DFT results

TaSbO5 (space group I4mm) was studied in SevenNet-l3i5+D3(BJ) (machine-learned potential), where its wavenumber of the lowest-lying optical phonon at the Brillouin zone centre (negative if imaginary) equals -141.3 cm⁻¹.
Within PET-OMat-S (machine-learned potential), Si4GeSn3 (space group Cm) is found to have a wavenumber of the lowest-lying optical phonon at the Brillouin zone centre (negative if imaginary) of 50.38 cm⁻¹.
rhombohedral PdNiSi₄ (space group R3̄m) was studied in PET-OMat-S (machine-learned potential), where its wavenumber of the lowest-lying optical phonon at the Brillouin zone centre (negative if imaginary) equals 60.17 cm⁻¹.
orthorhombic PtGe₂ (space group Pnnm) was studied in DFT-PBEsol, where its wavenumber of the lowest-lying optical phonon at the Brillouin zone centre (negative if imaginary) equals 65.83 cm⁻¹.
SrPbSn2O6 (space group I-42m) was studied in SevenNet-l3i5 (machine-learned potential), where its wavenumber of the lowest-lying optical phonon at the Brillouin zone centre (negative if imaginary) equals -94.86 cm⁻¹.
Within PET-OMAD-S (machine-learned potential), zinc-blende HgSe ((001) biaxial strain, ε = +1.5%) is found to have a wavenumber of the lowest-lying optical phonon at the Brillouin zone centre (negative if imaginary) of 119.1 cm⁻¹.
Within MACE-MPA-0 (machine-learned potential), monoclinic MgCuO₂ (space group Cm) is found to have a wavenumber of the lowest-lying optical phonon at the Brillouin zone centre (negative if imaginary) of 76.88 cm⁻¹.
tetragonal ordered ZrGe₀.₅Si₀.₅S (space group P4̄m2) ((001) biaxial strain, ε = +1.6%) was studied in DFT-PBEsol, where its wavenumber of the lowest-lying optical phonon at the Brillouin zone centre (negative if imaginary) equals 121.4 cm⁻¹.
Within PET-MAD-S 1.6 (machine-learned potential), hexagonal W₂BSi (space group P6̄m2) is found to have a wavenumber of the lowest-lying optical phonon at the Brillouin zone centre (negative if imaginary) of 156.6 cm⁻¹.
Within PET-MAD-S 1.6 (machine-learned potential), trigonal PbSiC₂ (space group P3m1) is found to have a wavenumber of the lowest-lying optical phonon at the Brillouin zone centre (negative if imaginary) of 53.07 cm⁻¹.
Si2GeSn (space group Pmm2) (+3% biaxial strain in the (001) plane, other dimensions held) was studied in PET-MAD-S 1.6 (machine-learned potential), where its wavenumber of the lowest-lying optical phonon at the Brillouin zone centre (negative if imaginary) equals 97.10 cm⁻¹.
FeAu3 (space group Pm-3m) was studied in WC (remark: not the ground state), where its wavenumber of the lowest-lying optical phonon at the Brillouin zone centre (negative if imaginary) equals 91.49 cm⁻¹.